First-principles data

| Crystal | experimental value | Theory | Remark | Result |
|---|---|---|---|---|
| cubic YZn(110) contact to tetragonal AlInAs₂(100) [zincblende (110)] | - | r2SCAN+rVV10 with HSE06 band edges | this method failed a lab check: a barrier's change between two metals on one substrate | n-type barrier height 0.380 eV; p-type barrier height 1.02 eV |
| Zr deposited on Si(110) | Zr on Si: Schottky barrier for electrons = 0.55 eV (n-type; contact is a silicide of the listed metal), Schottky barrier for holes = 0.55 eV ((111) face, p-type, polycrystalline contact, photoresponse) | r2SCAN with HSE06 band edges | - | n-type barrier height 0.451 eV; p-type barrier height 0.668 eV |
| antifluorite Rh₂P(111) contact to trigonal HfSe₂(0001) | - | r2SCAN+rVV10 with HSE06 band edges | this method failed a lab check: a barrier's change between two metals on one substrate | n-type barrier height 0.165 eV; p-type barrier height 0.834 eV |
| rhombohedral perovskite LaCuO₃(011̄2) contact to tetragonal Ba₂OTe(001) | - | r2SCAN+rVV10 with HSE06 band edges | this method failed a lab check: a barrier's change between two metals on one substrate | n-type barrier height 1.74 eV; p-type barrier height 0.671 eV |
| Ag(111) on LaGaO3(120) (orthorhombic perovskite structure) | - | r2SCAN+rVV10 with HSE06 band edges | - | n-type barrier height 2.47 eV |
| cubic TiIr₃(110) contact to cubic GaSb(110), lattice match 2 | - | r2SCAN+rVV10 with HSE06 band edges | this method failed a lab check: a barrier's change between two metals on one substrate | n-type barrier height 0.553 eV; p-type barrier height 0.0614 eV |
| Ti on InGaP2(110) | - | r2SCAN with HSE06 band edges | this method failed a lab check: a barrier's change between two contacts on one III–V crystal; this method failed a lab check: a barrier's change between two nitrides or other such compounds on Si or Ge | n-type barrier height 0.859 eV; p-type barrier height 0.874 eV |
| orthorhombic RuB₂(001) contact to tetragonal K₂MgH₄(001), lattice match 2 | - | r2SCAN+rVV10 with HSE06 band edges | this method failed a lab check: a barrier's change between two metals on one substrate | n-type barrier height 1.07 eV; p-type barrier height 3.53 eV |
| cubic YPt₃(100) contact to β-BeO₂H₂(001) | - | r2SCAN+rVV10 with HSE06 band edges | this method failed a lab check: a barrier's change between two metals on one substrate | n-type barrier height 2.42 eV; p-type barrier height 5.18 eV |
| hexagonal Cr₂AlC(0001) contact to cubic ZrO₂(111) | - | r2SCAN+rVV10 with HSE06 band edges | this method failed a lab check: a barrier's change between two metals on one substrate | n-type barrier height 1.22 eV; p-type barrier height 3.78 eV |
| face-centered cubic Rh(111) contact to rhombohedral ZnPdF₆(011̄2) | - | r2SCAN+rVV10 with HSE06 band edges | this method failed a lab check: a barrier's change between two metals on one substrate | n-type barrier height 0.468 eV; p-type barrier height 3.43 eV |
| R-3m SrSn2As2(0001) on I222 Ag2BaSnS4(100) | - | r2SCAN+rVV10 with HSE06 band edges | this method failed a lab check: a barrier's change between two metals on one substrate | n-type barrier height 0.252 eV; p-type barrier height 1.07 eV |
| NiAl(110)/MoS₂ monolayer contact | - | r2SCAN+rVV10 with HSE06 band edges | this method failed a lab check: a barrier's change between two contacts, against spectra | n-type barrier height 0.622 eV; p-type barrier height 1.46 eV |
| Sr₅Ge₃ deposited on SiGe(001) | - | r2SCAN with HSE06 band edges | - | n-type barrier height 0.277 eV; p-type barrier height 0.757 eV |
| Ag(001) on a Mg-terminated KMgF₃(001) substrate | - | r2SCAN+rVV10 with HSE06 band edges | - | n-type barrier height 4.18 eV |
| orthorhombic ZrSi(010) contact to hexagonal BaAgP(0001) | - | r2SCAN+rVV10 with HSE06 band edges | this method failed a lab check: a barrier's change between two metals on one substrate | n-type barrier height 0.943 eV; p-type barrier height -0.208 eV |
| monolayer antimonene on CoSi2(111) | - | r2SCAN+rVV10 with HSE06 band edges | this method failed a lab check: a barrier's change between two contacts, against spectra | n-type barrier height 1.05 eV; p-type barrier height 0.418 eV |
| Fm-3m Cu(110) on R-3m KBiS2(10-14) | - | r2SCAN+rVV10 with HSE06 band edges | this method failed a lab check: a barrier's change between two metals on one substrate | n-type barrier height -0.298 eV; p-type barrier height 1.99 eV |
| monoclinic NbSb₂(201̄) contact to orthorhombic InS(010) | - | r2SCAN+rVV10 with HSE06 band edges | this method failed a lab check: a barrier's change between two metals on one substrate | n-type barrier height 0.836 eV; p-type barrier height 1.05 eV |
| Mo(111)/MoS₂ monolayer contact | - | r2SCAN+rVV10 with HSE06 band edges | the sheet didn't stay whole; this method failed a lab check: a barrier's change between two contacts, against spectra | n-type barrier height 0.762 eV; p-type barrier height 1.32 eV |
| cubic TiN(100) contact to cubic CoAl₂O₄(100) | - | r2SCAN+rVV10 with HSE06 band edges | this method failed a lab check: a barrier's change between two metals on one substrate | n-type barrier height 2.24 eV; p-type barrier height 2.85 eV |
| Pm-3m CoGa(110) on P2/c LuTaO4(010) | - | r2SCAN+rVV10 with HSE06 band edges | this method failed a lab check: a barrier's change between two metals on one substrate | n-type barrier height 1.18 eV; p-type barrier height 4.53 eV |
| Mo(110) on a tetragonal zirconia-structured ZrO₂(101) substrate | - | r2SCAN+rVV10 with HSE06 band edges | - | n-type barrier height 1.55 eV |
| Pd(001) on a β-gallia-structured Al₂O₃(100) substrate | - | r2SCAN+rVV10 with HSE06 band edges | - | n-type barrier height 3.11 eV |